HSE gives the C-F pair (C(O)–F(O)) in monoclinic ZrO2 (charge 0, spin 1/2, on the O site with 4 Zr at a mean 2.21 Å and the O site with 3 Zr at a mean 2.09 Å, about C1 symmetry, nucleus: Zr with 5 O at 2.09 to 2.17 Å, 1 F at 2.22 Å and 1 C at 2.24 Å, 2.24 Å from the atom with the most spin) (remark: this charge is never the stable one; the isotropic part lacks core polarization) a b(⁹¹Zr) (axial hf coupling, A∥ = a + 2b) of -12.7 MHz.